Simulation summary

When a Zr-on-Hf substitution complexed with a Mg-on-Hf substitution (Zr_Hf–Mg_Hf) in baddeleyite-type HfO2 is calculated with r2SCAN, the minimum energy found with respect to the nearest pair for charge -2 and defect–defect distance 4.54 Å is 0.02 eV. When a Cd-on-Ga substitution complexed with a C-on-N substitution (Cd_Ga–C_N) in wurtzite GaN in P6_3mc, no. 186 is calculated with r2SCAN, the minimum energy found with respect to the nearest pair for charge -2 and defect–defect distance 3.23 Å is -0.58 eV, the minimum energy found with respect to the nearest pair for charge -2 and defect–defect distance 3.73 Å is -0.56 eV, the minimum energy found with respect to the nearest pair for charge -2 and defect–defect distance 3.74 Å is -0.54 eV and the minimum energy found with respect to the nearest pair for charge -2 and defect–defect distance 4.54 Å is -0.51 eV.